tetragonal Zn2SiSe4 (I-42m, tetragonal); r2SCAN meta-GGA; BTE-calculated LTC along the a axis at room temperature using r2SCAN: 6.40 W m-1 K-1; κ_lat,b (300 K, BTE, r2SCAN): 6.40 W m-1 K-1; κL along c at room temperature (r2SCAN-BTE): 9.81 W m-1 K-1; MFP below which phonons contribute 50% of κ_lat at room temperature (r²SCAN, BTE): 96.7 nm; average lattice thermal conductivity κL at room temperature without isotope scattering (Boltzmann transport equation, r2SCAN): 7.75 W m-1 K-1; Γ_4ph/Γ_total of heat-carrying phonons at room temperature (r2SCAN, BTE): 8.9 %
rhombohedral Cd2P2Se6 (R-3, rhombohedral); r2SCAN+rVV10; mass density: 5.09 g/cc; formation energy with respect to competing phases: -88 meV per atom; energy of cohesion: 3.01 eV per atom; vs experimental value: density 5.03 g/cm³ (rhombohedral, experimental)
orthorhombic Ba2ZnAs2 (Ibam, orthorhombic), bands: hse06, direction: fastest, kelvin: 300, field: 100, length: 50, screening: 0.025; ensemble Monte Carlo (on r2SCAN's valleys corrected by HSE06, with an input set by hand) (remark: with an input chosen by hand); electron drift mobility in the field direction from Monte Carlo simulation: 99 cm2/V·s
monoclinic Ga2Se5 (C2/c, monoclinic); r2SCAN meta-GGA; modulus of rigidity (G): 10 GPa; Young's modulus E: 23 GPa
Zr3Ti2Si3 (P63/mcm); r2SCAN meta-GGA; bulk modulus B0: 139 GPa
double perovskite Ba2NiMoO6, temperature: 300, grain: 50, mass of: Ba, mass: 87.6; Boltzmann equation in r2SCAN+U, with Ba's mass set to 87.6 (remark: without scattering by spins); Tr(κph)/3 at room temperature from the phonon Boltzmann equation at the r2SCAN+U level, with one atomic species assigned a different mass: 7.63 W m-1 K-1; lattice thermal conductivity along the most conductive direction at room temperature from the Boltzmann transport equation (r2SCAN+U, atomic mass of one element changed): 7.63 W m-1 K-1; lattice thermal conductivity along the least conductive direction at room temperature (BTE, r2SCAN+U, atomic mass of one element modified): 7.63 W m-1 K-1; max/min anisotropy of κ_lat at room temperature from the r2SCAN+U phonon BTE with mass substitution on one element: 1.00; average isotopically pure lattice thermal conductivity at room temperature (BTE, r2SCAN+U, atomic mass of one element modified): 7.78 W m-1 K-1; a-axis lattice thermal conductivity at room temperature (BTE, r2SCAN+U, atomic mass of one element modified): 7.63 W m-1 K-1
tetragonal ZnMnTe2 (P-4m2, tetragonal), temperature: 300; HSE06 hybrid DFT (remark: without scattering by spins); κL along the highest-κL direction (BTE, HSE06, 300 K): 11.43 W m-1 K-1; directionally averaged lattice thermal conductivity κL of the isotopically pure crystal at room temperature from the HSE06 phonon BTE: 11.40 W m-1 K-1; κ_lat (a axis, 300 K, HSE06 BTE): 11.43 W m-1 K-1; b-axis lattice thermal conductivity at room temperature (HSE06, phonon BTE): 11.43 W m-1 K-1; BTE-predicted c-direction phonon thermal conductivity κph at room temperature in HSE06: 10.60 W m-1 K-1
hexagonal LuAuO2 (P63/mmc, hexagonal); r2SCAN meta-GGA; formation enthalpy: -2.42 eV per atom
orthorhombic VW2MnB4 (Pmm2, orthorhombic); r2SCAN meta-GGA; modulus of rigidity (G): 215 GPa; Young's modulus E: 521 GPa
Mg2VO3 (P-3m1); HSE06 hybrid DFT; calculated direct band gap: 3.52 eV
monoclinic CuGaSeS (Cc, monoclinic), temperature: 300, bands: hse06, carriers: electrons, doping: 19; AMSET without the carriers' screening of phonons (r2SCAN's bands fitted to HSE06's, with spin-orbit coupling); AMSET electron drift mobility at room temperature: 708 cm2/V·s; μe (AMSET, 300 K, second-best axis): 697 cm2/V·s; relative contribution of polar optical phonons to electron scattering in the pure crystal at room temperature: 94 %; electron POP scattering rate at room temperature (undoped crystal): 14.1 per ps; electron drift mobility μ computed using AMSET at a carrier density of 10¹⁹ cm⁻³ and 300 K: 268 cm2/V·s; electrical conductivity at an electron concentration of 10¹⁹ cm⁻³ and 300 K (AMSET): 430 S/cm
tetragonal Ag3Te2 (P-421m, tetragonal); Boltzmann equation in r2SCAN; r2SCAN Boltzmann-equation mean phonon linewidth relative to frequency at room temperature: 9.80 %
hexagonal Ti4SiN3 (P63/mmc, hexagonal); G0W0 from r2SCAN; G0W0 electron lifetime at 2 eV: 3.3 fs; G0W0 electron inelastic mean free path at 2 eV: 0.7 nm; G0W0 electron inelastic mean free path at 5 eV: 0.3 nm; G0W0 quasiparticle lifetime of holes 2 eV below the Fermi level: 5.9 fs; G0W0 hole inelastic mean free path at 2 eV: 3.3 nm
CuAlCl4 (P-42c); r2SCAN meta-GGA; ε_elec from r2SCAN: 3.03
monoclinic Tm5S7 (C2/m, monoclinic); r2SCAN+rVV10 (remark: 4f moments left out); total magnetic moment per atom: 0.00 Bohr magnetons per atom
tetragonal LiPrTe (P4/nmm, tetragonal); r2SCAN meta-GGA; formation enthalpy: -1.12 eV per atom